Simulation summary

- Cs3RbSn4 (P21/m): r2SCAN meta-GGA formation enthalpy -0.39 eV per atom
- BLiSe2 (I-42d): HSE06 hybrid DFT total magnetic moment per atom 0.00 μB per atom